Q: What does transition-state theory on rev-vdW-DF2//r2SCAN+rVV10 (no better than guessing on published processes) give for the initial uptake of MoO2Cl2 after the inhibitor acetylacetone (enol) (100 Pa; a full layer wherever it stays) on W(110) (clean) vs. a-HfO2 (6.7 OH nm⁻²) (precursor partial pressure 10 Pa) (remark: this method missed its lab check on sticking probabilities; first steps on ideal surfaces, not a film's selectivity; one patch of a glass that a learned potential made; this approach missed its lab check on selectivity; uptake on HfO2 is rough; uptake on W(110) is rough)?
A: The log10 uptake rate on W(110) minus log10 uptake rate on HfO2 at 250 °C is 3.9.